DFT results

r²SCAN+rVV10 on r²SCAN geometries gives the recoil ejection of F from the surface of Si(100)-(2×1):Cl surface (one Cl per dimer atom) after substitution of F for Cl at 0.8 sites/nm² (T = 0 K, cell area A = 1.18 nm², outward recoil ⊥ surface, F bound to 1 surface Si, height −0.44 Å relative to the topmost atom) (remark: the same calculation in r2SCAN missed its lab check on differences between elements' cohesive energies) a ΔE for removal of neutral F to infinity (all atoms frozen) of 5.80 eV.